DFT results

Boltzmann equation in PET-MAD, on a structure that the potential relaxed and DFT didn't predicts that YOF (Fm-3m, cubic) (temperature: 300) has a mean lattice thermal conductivity κ<sub>L</sub> at 300 K (BTE, machine learning potential) of 5.31 W m-1 K-1, a MLIP-BTE lattice thermal conductivity κ<sub>L</sub> in the best-conducting direction at 300 K of 5.31 W m-1 K-1, a Boltzmann-transport lattice thermal conductivity κ<sub>l</sub> along the poorest-conducting direction at 300 K from a machine-learned force field of 5.31 W m-1 K-1, a lattice thermal conductivity anisotropy ratio κ<sub>max</sub>/κ<sub>min</sub> at 300 K (BTE, machine-learned potential) of 1.00, a direction-averaged LTC in the isotopically pure limit at 300 K (MLP-based phonon BTE) of 5.31 W m-1 K-1 and an average phonon linewidth-to-frequency ratio at 300 K from the Boltzmann transport equation with a machine-learned interatomic potential of 3.03 %.